Calculated properties

Within HSE06 hybrid DFT, Na3PuSb2Se6 (C2/m) is found to have a calculated lowest direct bandgap of 2.13 eV.